With PBE, we obtain for orthorhombic InGaAl₂PAs₃ [Amm2, no. 38] (remark: doubtful: it includes the strain energy of another functional's geometry) a Ga₂Al₂PAs₃–In₂Al₂PAs₃ mixing energy (Amm2 endmembers as reference) of 22.49 meV/atom.